Calculated properties

Zr2I5Cl (space group #38); vdW-DF3-opt2; energy of formation -1.41 eV per atom